Simulation summary

| Compound | Symmetry | Case | Method | Remark | Result |
|---|---|---|---|---|---|
| dissociation of adsorbed (CH3)3CNH2 into adsorbed CH3C(CH2)(CH3)NH2 and H on CH2CHCH2-precovered Mo(110) (2.7 CH2CHCH2 per nm²) | - | 1.12 nm² cell | harmonic transition-state theory on RPBE//rev-vdW-DF2 | any barrier to entering the layer is left out; may be too fast, as any rise to the separated fragments isn't counted | common logarithm of the reaction probability per surface collision from the gas phase at 300 °C, layer blocking not included -15.7 |
| interstitial H in amorphous Ga-Zn oxide (Ga:Zn = 5:1) | - | 174-atom sample no. 6 | HSE06 + transition-state theory with r2SCAN prefactors | a learned potential made the glass; the activation energy is too high, to judge by measurements | base-10 logarithm of the diffusivity prefactor D0 in cm²/s in the +1 charge state, 100–400 °C -0.7 |
| bare Pt(111) | - | ordered monolayer of the alcohol C10H5F17O (R-OH → RO* + ½ H2, R = 1H,1H,2H,2H-perfluorodecyl), 2.5 molecules per nm², 1 per cell | optB88-vdW on rev-vdW-DF2 geometries | this kind of calculation missed its lab check; such changes were mostly too negative; noisy by about 0.05 eV | work function shift relative to the uncoated surface 0.20 eV |
| the aqueous cleavage of the Ge-Ge bond of Ge(GeH3)(OH)2-GeH3 (a cluster model of germanium) by water | - | 6 further explicit waters, in pure water, an alternative to the lowest path found, direct path with no adduct | LC-ωPBE-D3(BJ)/SMD//B3LYP-D4 | this method missed its lab check; ωB97M-V's barriers for Ge and SiGe are far above those from measured etch rates | Gibbs energy of activation at 25 °C taken as the largest increase from the reactants or any preceding minimum 146.6 kJ mol⁻¹ |
| shorted FeCAP made of (001)-oriented Pca21 Hf0.5Zr0.5O2 and W(110) electrodes | - | 8 cation planes thick, ordered alloy, bcc W strained to fit the film, abrupt single-domain model, polarization counted from cubic fluorite, with Zr in place of all the outermost cations at its top interface, at the top electrode | PBEsol on r2SCAN+rVV10 geometries | the same calculation in r2SCAN+rVV10 missed its lab check; includes any change in the interface's bonding | change in electron Schottky barrier height on polarization reversal (P away from minus toward the electrode) -0.47 eV |
| abstraction reaction H + Al(N(CH3)2)3 → Al(CH3NCH2)(N(CH3)2)2 + H2 (gas phase) | - | - | ωB97M-V//ωB97X-D3(BJ) | - | Eckart tunnelling correction κ for the highest-energy TS at 100 °C 2.1; Eckart tunnelling correction κ for the highest-energy TS at 200 °C 1.6; Eckart tunnelling correction κ for the highest-energy TS at 300 °C 1.4; Eckart tunnelling correction κ for the highest-energy TS at 400 °C 1.3 |
| a-Si:H with C_H = 10 at.% (simulation cell: H12Si108) | - | reaction Si-Si + H2S → Si-SH + H-Si of one molecule with one Si-Si bond, at one 2.41 Å bond picked as typical, with the attacked Si bonded to 4 Si, and the leaving Si to 4 Si at angles of 90°, 107° and 118° to the bond, with the molecule beside it, before it reacts | r2SCAN+rVV10 | a learned potential made the glass | distance of the leaving Si from the Si under attack 2.42 Å; distance of the molecule's sulfur atom from the attacked silicon atom 3.76 Å; distance of the transferred hydrogen atom from the molecule's sulfur atom 1.37 Å; distance d(Si–H) between the leaving and transferred atoms 4.36 Å |
| tetragonal strontium titanate | - | Ti-site Os (Os_{Ti}), charge +3, spin 1/2, about C1 symmetry, nucleus: O with 1 Os at 1.89 Å, 1 Ti at 2.12 Å and 2 Sr at 2.76 to 2.82 Å, 1.89 Å from the atom with the most spin, mean of 2 alike | PBEsol on HSE06 geometries | some of the distortion may be the host's own | a_iso(¹⁷O) -1.25 MHz; anisotropic part b of the ¹⁷O hyperfine interaction (A∥ = a_iso + 2b) -13.7 MHz; eQV_zz/h at the ¹⁷O nucleus -2.96 MHz; spin-up minus spin-down electron count in the atom's Voronoi cell 0.096 electrons |
| bilayer of GaSe-type Ga2SeTe (Te-Ga-Ga-Se from the bottom) on GaSe-type Ga2SeTe (Se-Ga-Ga-Te from the bottom) with its upper layer shifted 5/6 of the cell's long diagonal from AbbA AccA stacking | - | sites lettered from the bottom, anions in capitals, AbbA BaaB is at 1/3 | r2SCAN+rVV10 | not checked against measurements | total energy relative to AbbA BaaB stacking 50.58 meV per unit cell; van der Waals gap (distance between facing atomic planes) 4.010 Å |
| CH3NH2* → CH3NH* + H* on the Si-terminated Mo5Si3(110) surface | - | - | RPBE//rev-vdW-DF2 | - | barrier height from the adsorbed reactant to the transition state 0.92 eV; energy of the activated complex relative to the reactant in the gas phase 0.51 eV |
| aluminum arsenide | F-43m | Cu_i at the As core of the perfect 60° dislocation, Burgers vector 1/2⟨110⟩, line along ⟨110⟩, glide plane (111), core structure: glide set, with a 5/7 ring and a single period, one defect per 16.1 Å of line | dielectric-dependent r2SCAN hybrid on r2SCAN geometries | the same calculation in r2SCAN missed its lab check in Si; includes the potential of a charged line, which depends on the cell | dislocation binding energy of the defect with charge +1, positive if attractive 1.24 eV |
| aluminum nitride | - | Al-site Y next to Al-site Si (Y_{Al}–Si_{Al}), charge 0, spin 1/2, about C1 symmetry, nucleus: N with 1 Si at 1.82 Å and 3 Al at 1.90 to 1.93 Å, 1.82 Å from the atom with the most spin | DD-PBE0 on HSE06 geometries | - | a_iso(¹⁴N) 33.8 MHz; ¹⁴N anisotropic hyperfine constant b (A∥ = a + 2b) 1.68 MHz; ¹⁴N nuclear quadrupole coupling constant 1.03 MHz; spin-up minus spin-down electron count in the atom's Voronoi cell 0.062 electrons |
| α-cristobalite SiO2(101) surface with 4.9 single silanol groups per nm² | - | band of the Si-O stretch of OH bonded to Ru and Si (one mode per cell) at the reacting site after the step O-Ru(EtCp)* + N2H4 → O-Ru(NHNH2)* + EtCpH (earlier: Ru(EtCp)(dmpd) binds at O-H and loses dmpd as Hdmpd; dmpd = 2,4-dimethylpentadienyl), 1.6 nm² cell | r2SCAN+rVV10 | such values missed their lab check in r2SCAN+rVV10; the product may have lower forms | harmonic frequency 856 cm^-1; vibrational wavenumber in the harmonic approximation with hydrogen exchanged for deuterium 854 cm^-1 |
| cubic yttrium oxide | Ia-3 | Y-site Sb (Sb_{Y}), on the Y site with 6 O neighbours at a mean 2.28 Å, net spin 1 μB at charge -3 and 0 μB at charge -4 | HISS | it has rearranged away from the named sites; one charge is never the lowest (negative U); the same atoms are lower as another defect; this method missed its lab check | E(3-/4-) - E_VBM 5.70 eV; E_CBM - E(3-/4-) 0.72 eV |
| perovskite SrZrO3 supercell of 8 formula units with 1 Zr replaced by W and 1 Sr removed | - | lowest arrangement found, stress-free, space group P1, pseudocubic axes a ≤ b ≤ c | PBEsol on r2SCAN+rVV10 geometries | this method missed its lab check | ε∞,aa 4.77; high-frequency relative permittivity ε∞ in the b direction 4.75; ε∞ (E ∥ c) 4.83 |
| amorphous indium gallium oxide with an atomic In:Ga ratio of 1:5 | - | Ga atom (with a share of the trapped electrons; neighbours O at 1.89, 1.91 and 2.03 Å; nearest metal Ga at 2.44 Å; 2.77 Å from the defect) at interstitial H (charge -1; as a hydroxyl; nearest metals Ga at 2.2 Å, In at 2.6 Å, Ga at 2.8 Å, Ga at 2.8 Å and Ga at 3.1 Å) | r2SCAN ΔSCF | not checked against measurements; a learned potential made the glass; metals trap two of the electrons, and in HSE06 such forms are almost never as stable as charge +1; includes a lasting rearrangement of the glass; without the cell's charged background, about 0.2 eV higher per unit of positive charge | Ga 2p core-level binding energy shift relative to the Ga average in the defect-free film -0.45 eV |
| the aqueous cleavage of the Si-N bond of Si(NH2)F2-N(SiH3)2 (a cluster model of silicon nitride) by water (helped by NH3) | - | 3 further explicit waters, etchant at 1 mol/L, associative path | PBE0-D3(BJ)/SMD//B3LYP-D4 | this method missed its lab check; the change with temperature is unreliable; ωB97M-V's Si-N barriers are far below those from measured etch rates | decadic logarithm of the Eyring–Polanyi rate per bond in s⁻¹ at 80 °C with etchant at 1 mol dm⁻³ 6.3 |
| the aqueous cleavage of the In-P bond of In(OH)2(H2O)-PH2 (a cluster model of InP) by acid hydrolysis with H3O⁺ | - | 3 further explicit waters, etchant at 1 mol/L, hydrolysis | ωB97M-V/SMD//B3LYP-D4 | this method missed its lab check; the metal has fewer neighbors than in many solids, so may react far more easily than its film; the metal may hold too few waters; ωB97M-V's barriers on metals are below measured ones | Gibbs energy of activation at 25 °C taken as the largest increase from the reactants or any preceding minimum 90.9 kJ mol⁻¹; decadic logarithm of the Eyring–Polanyi rate per bond in s⁻¹ at 25 °C with etchant at 1 mol dm⁻³ -3.1 |
| amorphous InGaZnO4 | - | O atom (bonded to 1 In, 1 Ga and 2 Zn; 3.46 Å from the defect) at an O vacancy holding one H (charge -1; as H on metal; the missing O was bonded to 2 In and 1 Zn; nearest metals In at 1.8 Å, In at 1.9 Å, Zn at 2.2 Å, Ga at 2.8 Å and Ga at 3.0 Å) | r2SCAN | not checked against measurements; a learned potential made the glass; the structure isn't a minimum in HSE06; it may ionize in a larger cell; metals trap two of the electrons, and in HSE06 such forms are almost never as stable as charge +1; without the cell's charged background, about 0.2 eV higher per unit of positive charge; with the core hole its sign may differ | initial-state O 1s binding energy relative to the average for oxygen in the defect-free film -0.30 eV; O 1s BE shift (initial state only, same atom, defective minus pristine) -0.25 eV |
| non-crystalline In–Ga–Zn oxide with [In]:[Ga]:[Zn] = 1:4:1 | - | Zn atom (bonded to 5 O and 1 H; to 5 O without the defect; 1.80 Å from the defect) at interstitial H (charge -1; as H on metal; nearest metals Ga at 1.6 Å, Zn at 1.8 Å, Ga at 2.8 Å, Ga at 2.9 Å and In at 3.1 Å) | LAK on r2SCAN geometries | such values missed their lab check; a learned potential made the glass; usually not the lowest form at this charge; includes a lasting rearrangement of the glass | ⁶⁷Zn quadrupole coupling C_Q (eQV_zz/h) 11.4 MHz |
| (111) surface of iridium with 25% of its fcc hollows occupied by oxygen in a 2×2 superstructure | - | surface O atom (bonded to 3 Ir, and to Si of the adsorbate; 0.3 Å above the adsorbate-free surface's top heavy atom) beside intact adsorbed SiBr4, coverage 0.98 per nm² | r2SCAN+rVV10 | at best metastable, as a reacted form is lower | shortest O–Ir bond length 2.24 Å; d_max(O–Ir) 2.26 Å; O–Si bond length to the adsorbate 1.71 Å |
| β-Si3N4(0001) with 6.0 NH2 and 6.0 NH per nm² | - | band of the scissor of CH2 bonded to C and N (mixed with the antisymmetric deformation of CH3 bonded to C; the lower in wavenumber of 2 such; one mode per cell) at the reacting site before the step N-Hf(NH2)(NEtMe)2* + NH3 → N-Hf(NH2)2(NEtMe)* + HNEtMe (earlier: Hf(NEtMe)4 binds at N-H and loses NEtMe as HNEtMe, then NH3 replaces the grafted group's NEtMe with NH2, releasing HNEtMe), 1.5 nm² cell | r2SCAN+rVV10 | not checked against measurements | IR band intensity per simulation cell (electric field along the surface normal) 0.0 km/mol |
| rutile GeO2 | P42/mnm | Ir on Ge's site, in its lowest form at each charge | HSE06 | the supercell may bias an open shell's anisotropy; not checked against measurements | ε(0/-1) − E_VBM at ΔV/V = -1.5% (hydrostatic) 2.858 eV; ε(0/-1) − E_VBM at ΔV/V = +1.5% (hydrostatic) 2.757 eV; (0/-1) charge transition level above the VBM at -2% biaxial strain in the (001) plane 2.934 eV; (0/-1) charge transition level above the VBM at +2% biaxial strain in the (001) plane 2.713 eV; ε(0/-1) − E_VBM under [100] uniaxial stress at -1% strain 2.827 eV; ε(0/-1) − E_VBM under [100] uniaxial stress at +1% strain 2.796 eV |
| bare β-Ga2O3 (010) surface | - | surface Ga atom (bonded to 4 O, and to Cl of the adsorbate; 0.3 Å below the adsorbate-free surface's top heavy atom) beside reacted HfCl4 (split into Cl3Hf (on Ga and O) and Cl (on Ga)), coverage 0.73 per nm² | PBEsol ΔSCF on r2SCAN+rVV10 geometries | its lab check passed, but had no case like this; the surface is metastable, as it has a lower form; other products may be lower | Ga 2p3/2 CLS relative to the substrate component 0.14 eV |
| gaseous In2(C4H7O3)2(Me)4 in the saturated vapor over solid In2(C4H7O3)2(Me)4 (C4H7O3 has SMILES COC(=O)C(C)[O-]) | - | molecular crystal, space group P1, 1 formula unit per primitive cell | r2SCAN+rVV10//rev-vdW-DF2 | the same calculation in rev-vdW-DF2 missed its lab check on differences between like compounds; melting and decomposition are ignored; a very soft mode may overstate the entropy and pressure | yi at T_sat(1 Torr) 1 |
| atomic H adsorbed on Si-terminated TaSi2(10-12) precovered with 7.9 CH3O per nm² | - | 1.53 nm² cell | rev-vdW-DF2 | the surface itself rearranges; the layer rearranges into a lower form than its reference; the layer has a lower arrangement that the search missed; the search may have missed a lower arrangement of the layer; may include a further rebuilding of the surface | nearest-neighbour H_ads–Si_surf distance 1.73 Å; nearest-neighbour H_ads–Ta_surf distance 1.87 Å |
| bare m-ZrO2(-111) surface | - | C atom (in C12H29N3Ta; bonded to N and 3 C) of reacted Ta(NtBu)(NEt2)3 (split into C12H29N3Ta (on O and Zr) and C4H10N (on Zr)), coverage 0.56 per nm² | r2SCAN ΔSCF on r2SCAN+rVV10 geometries | not checked against measurements; other products may be lower | core-level C 1s binding-energy shift (relative to C bonded to N and 3 C in gaseous Ta(NtBu)(NEt2)3) 0.33 eV; initial-state part of the C 1s shift (relative to C bonded to N and 3 C in gaseous Ta(NtBu)(NEt2)3) 1.30 eV; final-state (screening) part of the C 1s shift (relative to C bonded to N and 3 C in gaseous Ta(NtBu)(NEt2)3) -0.97 eV |
| the reaction Ru(EtCp)(dmpd)* → Ru(dmpd)* + (EtCp)* on Ru(0001) precovered with 7.5 NH per nm² | - | 1.59 nm² cell, dmpd: 2,4-dimethylpentadienyl | rev-vdW-DF2 | this method missed its lab check on clean surfaces' barriers; the layer has a lower arrangement that the search missed; DFT didn't follow the whole path; it binds differently on the clean surface; the clean surface's value is doubtful | difference in gas-referenced transition-state energy between the covered and clean surfaces (covered − clean) 1.47 eV |
| Co(CH2CHCH2)(CO)2(a) → Co(CO)2(a) + CH2CHCH2(a), CoAl(110), Al/Co termination | - | - | harmonic transition-state theory on optB88-vdW//rev-vdW-DF2 | the same calculation in rev-vdW-DF2 missed its lab check on barriers; a ligand is bound by another atom than usual; no saddle was found on the path | log10 of the site-normalized backward rate constant in s⁻¹ at unit coverages, 300 °C 5.2 |
| rutile tin dioxide | - | O-site N (N_{O}), charge -1, C2v symmetry, local vibrational mode: the only one, mainly a stretch of Sn-N | HSE06 at r2SCAN's lattice | its lab check passed, but had no case like this | harmonic vibrational frequency 883 cm^-1 |
| aminated monoclinic HfO2(001), with 3.8 bridging NH2 and 3.8 bridging OH per nm², then modified (added HCl: 0.9 per nm²) | - | recoil ejection of Cl from the surface, kick along the outward normal to the Cl atom, which has 1 Cl-Hf bond to the surface and lies 0.25 Å below the highest atom, 1.06 nm² cell at 0 K | RPBE on r2SCAN geometries | not checked against measurements | rigid dissociation energy for loss of neutral Cl (no atoms relaxed) 5.07 eV |
| F adatom on bare TaC(100) | - | - | transition-state theory on r2SCAN+rVV10 | this method missed its lab check on barriers | single-path hopping rate in the most favourable direction at 25 °C 2.4e-08 s⁻¹; single-path hopping rate in the most favourable direction at 100 °C 0.00029 s⁻¹; single-path hopping rate in the most favourable direction at 250 °C 13 s⁻¹; single-path hopping rate in the most favourable direction at 400 °C 5000 s⁻¹ |